Computed values

When a polar o-phase (Pca21) Hf0.5Zr0.5O2 (101) film with 8 layers of metal ions and vacuum on both sides ([001] polar axis, layer-by-layer Hf/Zr ordering, peroxide-type O adsorption on both faces (3 added O per face per 37 Å²)) is calculated with r2SCAN+rVV10 (remark: not checked against measurements), the average cation Bader charge in cation layer 1 (counted from the positive polar surface) is 2.63 e, the average cation Bader charge in cation layer 2 (counted from the positive polar surface) is 2.64 e, the average cation Bader charge in cation layer 3 (counted from the positive polar surface) is 2.66 e, the average cation Bader charge in cation layer 4 (counted from the positive polar surface) is 2.67 e, the average cation Bader charge in cation layer 5 (counted from the positive polar surface) is 2.67 e and the average cation Bader charge in cation layer 6 (counted from the positive polar surface) is 2.69 e.